crystal & system & theory & quadrupole coupling eQVzz/h of ²⁷Al [MHz] & net spin on the atom (in its Voronoi cell) [electrons] \\
\hline
AlN & N self-interstitial complexed with a Ge dopant on an Al site, charge +1, spin 1/2, about Cs symmetry, nucleus: Al with 4 N at 1.84 to 1.88 Å, 2.54 Å from the atom with the most spin, mean of 2 alike & DD-PBE0 on HSE06 geometries & 10.1 & 0.025 \\